HgScAu₂Si₂ (mercury scandium gold silicide) (Amm2, #38) by PET-MAD-S 1.6 (machine-learned potential) -> mean atomic volume 18.4 Å^3/atom